Calculations on Ir$_4$Pt$_6$Ni$_2$CuAu$_3$ in P1 with HISS yield a theoretical band gap of 0.00 eV.

With OFR2, we obtain for Ca$_2$MnO$_3$ in Immm (uniaxial [010] strain of +2.4%) a net magnetic moment of 0.00 μB/atom.